Computed values

- α-cristobalite SiO2 (101) with a trimethylsiloxy grafting density of 2.4 nm⁻² and a surface OH density of 2.4 nm⁻², O atom (in a molecule with no bond to the surface; bonded to C; accepting an H bond from O) of intact adsorbed tBuCOOH, coverage 0.61 per nm²: r2SCAN ΔSCF on r2SCAN+rVV10 geometries (remark: its lab check passed, but had no case like this; one of several forms of this termination; at best metastable, as a reacted form is lower) EB(O 1s) (adsorbate-free surface E_vac = 0, calibrated to one experimental line) 536.92 eV, O 1s core-level shift with respect to the substrate line -0.34 eV, initial-state term of ΔEB(O 1s) relative to the substrate line -0.21 eV, relaxation contribution to the O 1s chemical shift with respect to the substrate peak -0.13 eV
- clean W(110), O atom (in C4O4W; bonded to C, and to W of the surface) of the adsorbed product of the step W(CO)5* → W(CO)4* + CO* (earlier: W(CO)6 dissociates at its bond to CO), coverage 0.88 per nm²: PBEsol ΔSCF on r2SCAN+rVV10 geometries (remark: its lab check passed, but had no case like this; the product may have lower forms) binding energy of the O 1s photoemission line (zero at the Fermi level, calibrated using one measured line) 530.91 eV
- bare 4H-SiC(11-20), O atom (bonded to C, and to Si of the surface) of intact adsorbed acetylacetone (enol), coverage 0.93 per nm²: PBEsol ΔSCF on r2SCAN+rVV10 geometries (remark: at best metastable, as a reacted form is lower) EB(O 1s) (adsorbate-free surface E_vac = 0, calibrated to one experimental line) 536.64 eV
- Mo(110) with half a monolayer of O adsorbed at three-fold hollows in a (2×1) pattern, surface O atom (bonded to 3 Mo, and to Hf of the adsorbate; 0.1 Å above the adsorbate-free surface's top heavy atom; one of 2 alike) beside reacted Hf(NEtMe)4 (split into C9H24HfN3 (on Mo and O) and C3H8N (on Mo)), coverage 0.55 per nm²: r2SCAN ΔSCF on r2SCAN+rVV10 geometries (remark: its lab check passed, but had no case like this; other products may be lower) binding energy of the O 1s photoemission line (zero at the Fermi level, calibrated using one measured line) 530.61 eV
- W(110)/amorphous SiO2/W(110) with an excess of 1.8 O atoms nm⁻², O atom (bonded to 1 Si at 1.60 Å and 1 Al at 1.72 Å with an angle of 123°; bonded to the added Al; 4.2 Å into the amorphous SiO2 from the electrode's outer plane) at Al on Si's site (3.0 Å into the amorphous SiO2 from the electrode's outer plane) in a stack: r2SCAN ΔSCF (remark: atoms' shifts narrowly missed their lab check; one small model of the interface; the stack has a lower, rebuilt form; includes a wider rearrangement of the stack; the oxide's binding energies are probably too high) O 1s CEBE (zero at EF, scale calibrated to one measured line) 531.33 eV
- clean (111)-oriented Cu2O surface, O atom (bonded to H and C, and to Cu of the surface; donating an H bond to O) of intact adsorbed iPrOH, coverage 0.81 per nm²: r2SCAN ΔSCF on r2SCAN+rVV10 geometries (remark: its lab check passed, but had no case like this; another termination may be more stable; the surface is metastable, as it has a lower form; includes a rearrangement of the slab) EB(O 1s) (adsorbate-free surface E_vac = 0, calibrated to one experimental line) 538.58 eV, O 1s core-level shift with respect to the substrate line 2.85 eV, initial-state term of ΔEB(O 1s) relative to the substrate line 1.05 eV, relaxation contribution to the O 1s chemical shift with respect to the substrate peak 1.80 eV
- hydroxylated wurtzite ZnO(0001) (5.6 bridging OH/nm²), surface O atom (bonded to 2 H and Zn; donating an H bond to O; 0.6 Å above the adsorbate-free surface's top heavy atom) beside intact adsorbed CO2, coverage 0.92 per nm²: HSE06 ΔSCF on r2SCAN+rVV10 geometries (remark: the slab has an unscreened polarization field; the slab's own field lowers the top's lines by roughly 0.2 eV against the substrate's; a bond of the surface opens) EB(O 1s) (adsorbate-free surface E_vac = 0, calibrated to one experimental line) 536.54 eV, O 1s core-level shift with respect to the substrate line 3.42 eV
- clean Ta(110), O atom (bonded to H and C, and to 2 Ta of the surface) of intact adsorbed hexafluoroacetylacetone (enol), coverage 0.81 per nm²: RPBE ΔSCF on r2SCAN+rVV10 geometries (remark: its lab check passed, but had no case like this) binding energy of the O 1s photoemission line (zero at the Fermi level, calibrated using one measured line) 534.16 eV
- bare (111) surface of cubic bixbyite In2O3, O atom (bonded to O and In of the surface) of adsorbed atomic O, coverage 0.56 per nm²: PBEsol ΔSCF on r2SCAN+rVV10 geometries (remark: a bond of the surface opens) EB(O 1s) (adsorbate-free surface E_vac = 0, calibrated to one experimental line) 535.90 eV, O 1s core-level shift with respect to the substrate line 0.79 eV
- TiN(001)/HfO2(010)/TiN(001) heterostructure with HfO2 in the monoclinic phase, added O atom (bonded to 2 Hf at 1.93 to 1.97 Å with an angle of 111°; 4.1 Å into the monoclinic HfO2(010) from the electrode's outer plane) at interstitial O (4.1 Å into the monoclinic HfO2(010) from the electrode's outer plane) in a stack: LAK ΔSCF on r2SCAN geometries (remark: atoms' shifts narrowly missed their lab check; one small model of the interface; the stack has a lower, rebuilt form; includes a wider rearrangement of the stack; atoms move off their sites; the oxide's binding energies are probably too high) O 1s CEBE (zero at EF, scale calibrated to one measured line) 530.09 eV
- fluorinated monoclinic HfO2(001) surface with 7.6 bridging F atoms per nm², surface O atom (bonded to 2 Hf, and to Si of the adsorbate; level with the adsorbate-free surface's top heavy atom) beside reacted SiCl4 (split into Cl3Si (on Hf and O) and Cl (on Hf)), coverage 0.95 per nm²: HSE06 ΔSCF on r2SCAN+rVV10 geometries (remark: its lab check passed, but had no case like this; one of several forms of this termination; the surface is metastable, as it has a lower form; other products may be lower) EB(O 1s) (adsorbate-free surface E_vac = 0, calibrated to one experimental line) 537.69 eV, O 1s core-level shift with respect to the substrate line 1.21 eV
- (0001) face of AlN with three quarters of its outermost aluminum atoms bound to OH and the remainder to H2O, surface O atom (bonded to 2 H and Al; donating 2 H bonds to O; level with the adsorbate-free surface's top heavy atom; O-Al 1.82 Å) beside reacted acetic acid (split into C2H3O2 (on Al) and H (on O)), coverage 1.00 per nm²: PBEsol ΔSCF on r2SCAN+rVV10 geometries (remark: its lab check passed, but had no case like this; the slab has an unscreened polarization field; the surface is metastable, as it has a lower form; the slab's own field lowers the top's lines by roughly 0.55 eV against the substrate's; other products may be lower) EB(O 1s) (adsorbate-free surface E_vac = 0, calibrated to one experimental line) 537.74 eV
- Ta2O5 (amorphous, 4.7 surface OH per nm²), surface O atom (bonded to 2 Ta; 1.9 Å below the adsorbate-free surface's top heavy atom) beside the adsorbed product of the step O-H* + O-Ta(NMe2)4* → (O)2Ta(NMe2)3* + HNMe2 (earlier: Ta(NMe2)5 binds at O-H and loses NMe2 as HNMe2), coverage 0.79 per nm²: HSE06 ΔSCF on r2SCAN+rVV10 geometries (remark: its lab check passed, but had no case like this; one small patch, and a learned potential made the glass; the surface is metastable, as it has a lower form; the product may have lower forms) EB(O 1s) (adsorbate-free surface E_vac = 0, calibrated to one experimental line) 535.05 eV, O 1s core-level shift with respect to the substrate line -0.26 eV
- clean Pd(111), O atom (bonded to C, and to Pd of the surface) of intact adsorbed HCOOH, coverage 0.95 per nm²: r2SCAN ΔSCF on r2SCAN+rVV10 geometries binding energy of the O 1s photoemission line (zero at the Fermi level, calibrated using one measured line) 531.95 eV
- W(110)/m-HfO2(010)/W(110) MIM stack, O atom (bonded to 4 Hf at 2.15 to 2.74 Å; 2.0 Å from the defect's centre; 3.9 Å into the monoclinic HfO2(010) from the electrode's outer plane) at an O vacancy (4.4 Å into the monoclinic HfO2(010) from the electrode's outer plane) in a stack: PBEsol ΔSCF on r2SCAN geometries (remark: atoms' shifts narrowly missed their lab check; one small model of the interface; a lower structure may be missing; the oxide's binding energies are probably too high) O 1s CEBE (zero at EF, scale calibrated to one measured line) 531.39 eV
- (-111)-oriented monoclinic ZrO2 after surface hydroxylation (4.5 × 10¹⁴ OH/cm² in bridging sites), surface O atom (bonded to Zr, and to Ta of the adsorbate; 0.3 Å above the adsorbate-free surface's top heavy atom) beside the adsorbed product of the step O-H* + TaCl5 → O-TaCl4* + HCl, coverage 0.75 per nm²: r2SCAN ΔSCF on r2SCAN+rVV10 geometries (remark: its lab check passed, but had no case like this; the product may have lower forms) EB(O 1s) (adsorbate-free surface E_vac = 0, calibrated to one experimental line) 535.19 eV, O 1s core-level shift with respect to the substrate line 0.53 eV, initial-state term of ΔEB(O 1s) relative to the substrate line 0.61 eV, relaxation contribution to the O 1s chemical shift with respect to the substrate peak -0.08 eV
- (0001) face of alpha-phase Al2O3, hydroxylated to 5.1 terminally bound and 5.1 bridge-bonded OH per nm², surface O atom (bonded to 2 H and Al; donating an H bond to O; 0.1 Å below the adsorbate-free surface's top heavy atom) beside reacted HBr (split into Br (on Al) and H (on O)), coverage 0.73 per nm²: HSE06 ΔSCF on r2SCAN+rVV10 geometries (remark: its lab check passed, but had no case like this; other products may be lower) EB(O 1s) (adsorbate-free surface E_vac = 0, calibrated to one experimental line) 539.70 eV, O 1s core-level shift with respect to the substrate line 3.22 eV
- clean β-Si3N4(0001) slab, O atom (in CO; bonded to C) of reacted Mo(CO)6 (split into C5MoO5 (on N and Si) and CO (on N and Si)), coverage 0.67 per nm²: PBEsol ΔSCF on r2SCAN+rVV10 geometries (remark: its lab check passed, but had no case like this; the surface is metastable, as it has a lower form; other products may be lower; less sure, as electrons probably drifted into a level that the hole pulls down) EB(O 1s) (adsorbate-free surface E_vac = 0, calibrated to one experimental line) 536.71 eV
- fluorinated bixbyite Y2O3(111) at a bridging F coverage of 3.1 nm⁻², surface O atom (bonded to H and 3 Y; 0.6 Å below the adsorbate-free surface's top heavy atom) beside reacted acetylacetone (enol) (split into C5H7O2 (on Y) and H (on O)), coverage 0.52 per nm²: PBEsol ΔSCF on r2SCAN+rVV10 geometries (remark: its lab check passed, but had no case like this; other products may be lower) EB(O 1s) (adsorbate-free surface E_vac = 0, calibrated to one experimental line) 536.47 eV, O 1s core-level shift with respect to the substrate line 2.25 eV
- hydroxylated hexagonal La2O3(0001) surface at a coverage of 10.0 OH nm⁻², surface O atom (bonded to H and 2 La; accepting an H bond from O; 0.2 Å above the adsorbate-free surface's top heavy atom) beside intact adsorbed HCOOH, coverage 0.83 per nm²: r2SCAN ΔSCF on r2SCAN+rVV10 geometries (remark: its lab check passed, but had no case like this; one of several forms of this termination; the surface is metastable, as it has a lower form; at best metastable, as a reacted form is lower; a bond of the surface opens; a little less sure, as it converged slowly) EB(O 1s) (adsorbate-free surface E_vac = 0, calibrated to one experimental line) 534.57 eV
- hydroxylated (001) face of anatase-phase TiO2 bearing 4.7 terminal OH groups per square nanometer, surface O atom (bonded to Ti, and to Ti of the adsorbate; 0.1 Å below the adsorbate-free surface's top heavy atom) beside the adsorbed product of the step O-TiI3* + H2O → O-TiI2(OH)* + HI (earlier: TiI4 binds at O-H and loses I as HI), coverage 0.78 per nm²: r2SCAN ΔSCF on r2SCAN+rVV10 geometries (remark: its lab check passed, but had no case like this; the real surface's full reconstruction is left out; the product may have lower forms) EB(O 1s) (adsorbate-free surface E_vac = 0, calibrated to one experimental line) 535.97 eV, O 1s core-level shift with respect to the substrate line 0.32 eV, initial-state term of ΔEB(O 1s) relative to the substrate line 0.14 eV, relaxation contribution to the O 1s chemical shift with respect to the substrate peak 0.18 eV
- bare Rh(111), O atom (in Cl2OW; bonded to W, and to Rh of the surface) of reacted WOCl4 (split into Cl2OW (on Rh) and 2 × Cl (on Rh)), coverage 1.01 per nm²: PBEsol ΔSCF on r2SCAN+rVV10 geometries (remark: its lab check passed, but had no case like this; other products may be lower) binding energy of the O 1s photoemission line (zero at the Fermi level, calibrated using one measured line) 530.51 eV
- TiN(001)/a-ZrO2/TiN(001) stack with 5.2 extra O atoms per nm², O atom (bonded to 1 Ti at 1.97 Å and 2 Zr at 2.09 to 2.10 Å; 0.4 Å from the defect's centre; 2.0 Å into the amorphous ZrO2 from the electrode's outer plane) at an O vacancy (2.0 Å into the amorphous ZrO2 from the electrode's outer plane) in a stack: LAK ΔSCF on r2SCAN geometries (remark: atoms' shifts narrowly missed their lab check; one small model of the interface; includes a wider rearrangement of the stack; atoms move off their sites; the defect has rebonded away from its first site; the oxide's binding energies are probably too high) O 1s CEBE (zero at EF, scale calibrated to one measured line) 530.45 eV
- clean Ru(0001), O atom (in C5O5W; bonded to C; one of 3 alike) of the adsorbed product of the step W(CO)6 → W(CO)5* + CO*, coverage 0.99 per nm²: RPBE ΔSCF on r2SCAN+rVV10 geometries (remark: its lab check passed, but had no case like this; the product may have lower forms; a charge-transfer final state, so the main line may lie higher) binding energy of the O 1s photoemission line (zero at the Fermi level, calibrated using one measured line) 532.41 eV